First-principles data

According to r2SCAN+rVV10, I-42m Zr3GeO8(101) on Fm-3m Al(111), which rearranged (remark: this method missed its lab check) has a film's static dielectric constant along the surface normal of 26.0. At the r2SCAN+rVV10 level, monolayer ZrS2 contacted by Au(111) shows an unrelaxed work of adhesion of 0.621 J/m^2, a vertical separation dz at the interface of 2.671 Å, a WF of the contact of 5.282 eV and a vacuum level with the sheet relative to that without it of -0.006 eV. According to r2SCAN with hybrid band edges, GaN with an amorphous Hf0.8Zr0.2O1.71N0.19 overlayer (remark: a learned potential made the glass) has a valence band offset (barrier for holes from the semiconductor into the insulator) of 0.634 eV. At the r2SCAN+rVV10 level, antiperovskite Ti3AlN(100) on cubic Ir(100) shows a W_sep of 5.45 J/m^2, a shortest interatomic distance across the interface of 2.46 Å and a work function difference (film minus the substrate) of -1.51 eV.